Calculated properties

Q: What does PBEsol give for VMoW2O10 [Cm, no. 8]?
A: The cell volume per atom is 12.8 Å3/atom.

Q: What does r2SCAN give for YLuTa2O8 [C2, no. 5]?
A: The cell parameter a is 6.963 Å, the b-axis lattice constant is 10.91 Å and the c lattice constant is 5.051 Å.

Task: estimate the MACE-MPA-0 (machine-learned potential) result for the (010) surface of GaAl4P4As [Cm] (5.9 Å film).
Answer: surface energy σ 0.78 J/m2

Task: estimate the PBEsol result for Ti2Nb2CoRu3 [Fmmm, no. 69].
Answer: electronic density of states near the Fermi level (within about 0.4 eV) 0.760 states/eV per atom, near-E_F spin polarization 13.47 %, maximum local spin moment 1.383 Bohr magnetons and enthalpy of mixing ΔH_mix from the P4/mmm end members TiNbRu2 and TiNbCo2 -0.586 meV/atom

Q: What does PBEsol give for a lithium-for-magnesium substitution (Li_Mg) in a sheet of MgH2O2 (on 1 of 7 sublattice sites)?
A: The substitutional energy is 4.32 eV.

Q: What does PET-MAD-S 1.6 (machine-learned potential) give for a neutral silver vacancy (V_Ag) (next to 8 Ag, 2 In and 2 Sn) in Ag6InSn [P4/mmm, no. 123] (relative to the pure elements, supercell of 32 atoms)?
A: The formation energy E_f is 0.48 eV.

Q: What does PBE give for the (10-10) surface of AuCu3Sn4 [P-3m1] (7.4 Å film)?
A: The workfunction is 4.18 eV.

Task: estimate the PBE result for Si3CGe2 [P3m1, no. 156].
Answer: electronic density of states near the Fermi level (within about 0.4 eV) 0.134 states/eV per atom

Task: estimate the WC result for the (001) surface plane of Nb5Se2S2 [C2/m, no. 12] (slab thickness = 6.9 Å).
Answer: workfunction 3.42 eV

Task: estimate the r2SCAN result for the (11-20) surface of Au2AgPd [P-6m2] (7.2 Å film).
Answer: electronic density of states near the Fermi level (within about 0.2 eV) 0.489 states/eV per atom

Q: What does BLYP give for a (001) film of metallic lead (Pb) (approximately 7 Å thick, with Ge on the outermost Pb sites) (remark: doubtful)?
A: The electronic density of states near the Fermi level (within about 0.2 eV) is 0.964 states/eV per atom.

Task: estimate the EAM (force field) result for the (10-11) surface plane of AuAg [R-3m, no. 166] (slab thickness = 10.1 Å).
Answer: surface energy σ 1.05 J/m2

Q: What does PBE give for a neutral antimony vacancy (V_Sb) (next to 4 In) in InGaSb2 [P-4m2, no. 115] (relative to the pure elements, supercell of 24 atoms)?
A: The formation energy E_f is 1.80 eV.

Task: estimate the PBEsol result for the (010) surface plane of ScAl2In3N6 [C2/m, no. 12] (slab thickness = 9.4 Å).
Answer: workfunction 4.79 eV

Q: What does r2SCAN give for the (11-20) surface plane of Cd5S4Se [R3m, no. 160] (slab thickness = 6.2 Å)?
A: The ionization potential (IP) is 6.05 eV.

Q: What does vdW-DF-C09 give for a bromine-for-sulfur substitution (Br_S) (next to 6 Mg) in Cd4Mg2S3Se3 [P-3m1, no. 164] (on 1 of 9 sublattice sites)?
A: The electronic density of states near the Fermi level (within about 0.4 eV) is 0.054 states/eV per atom.